DFT results

## Ni2Si [Pnma], randomly placed Ni vacancies, 6.2 per 100 lattice sites, or 9% of the Ni sites
r²SCAN on PBEsol geometries results
g(E$_F$), electronic density of states per atom at the Fermi level: 0.42 states/(eV atom)

## Ir [Fm-3m], free-standing 1.23 nm diameter [100] nanowire, 32 atoms per repeat
RPBE on rescaled r²SCAN geometries results
g(E$_F$), electronic density of states per atom at the Fermi level: 1.21 states/(eV atom)